We ran r2SCAN meta-GGA on Co4NiPt2Cu5 (Pmm2, no. 25) (remark: doubtful: it includes the strain energy of another functional's geometry) and found that its mixing enthalpy with respect to Pmm2 Co4Ni3Cu5 and Pmm2 Co4Pt3Cu5 is -11.10 meV atom⁻¹.